Task: estimate the r2SCAN meta-GGA result for Na2GeO3 [No. 36] (at T = 600 K).
Answer: frequency below which heat is carried in 100 nm grains (50%) 73 cm-1 and frequency below which heat is carried in 100 nm grains (90%) 233 cm-1